| compound | space group | system | theory | remark | result |
|---|---|---|---|---|---|
| In₂GaSb₃ | Cmc2₁ | - | DFT (PBEsol) | - | Debye characteristic temperature from elastic data 207.7 K |
| Nb₃In | P6₃/mmc | - | mBEEF | - | N(E) within ~0.2 eV of E_F 1.175 states/eV per atom |
| Ta₂CuAl₃ | R3̄m | - | EAM (force field) | doubtful: it relaxed to a cell whose proportions differ from the given one's by over 8% | mean atomic volume 16.1 A^3/atom |
| Pb₃CdSn₂Te₆ | Amm2 | - | rev-vdW-DF2 | doubtful: it includes the strain energy of another functional's geometry | formation enthalpy -0.33 eV/atom |
| BaInBO3F2 | P63/m | - | DFT (r2SCAN) | - | formation enthalpy -2.93 eV/atom |
| Mg₂RuIn₃ | R3̄m | - | r²SCAN+rVV10 | - | N(E) within ~0.4 eV of E_F 0.394 states/eV per atom |
| Fe₄Ir | I4/m | under uniaxial strain of +3% in the [110] direction, other dimensions fixed | DFT (PBEsol) | - | N(E) within ~0.2 eV of E_F 0.920 states/eV per atom; near-E_F spin polarization 7.88 %; maximum site-projected spin moment 2.551 μ_B; E(ε) − E(0) 10.22 meV atom⁻¹; uniaxial normal stress (compression negative) 8.934 GPa |
| VWSi₂C₄ | P3m1 | - | DFT (PBEsol) | without LO-TO splitting | top zone-centre optical mode 824 1/cm |
| Ru₂CuAl₃ | Cmmm | in the unit cell of Ru₂AuAl₃ | DFT (r2SCAN) | without LO-TO splitting | top zone-centre optical mode 358 1/cm |
| RbBiSeTe | R3m | - | DFT (r2SCAN) | - | mean atomic volume 35.6 A^3/atom |
| MoRu₃RhAl₃ | Amm2 | - | DFT (r2SCAN) | - | density 8.858 g cm⁻³; average nearest-neighbor distance 2.585 angstrom; a-axis lattice constant 4.266 angstrom; unit-cell edge length b 8.496 angstrom; lattice parameter c 6.030 angstrom; average nearest-neighbor distance at the 14-coordinate Mo site 2.785 angstrom |
| BeMg2O3 | Imm2 | - | r²SCAN+D3(BJ)-ATM | - | softest optical mode frequency at q = 0 (negative if unstable) 214.2 1/cm; direction-averaged optical dielectric constant 2.904; polarization-averaged long-wavelength refractive index 1.704 |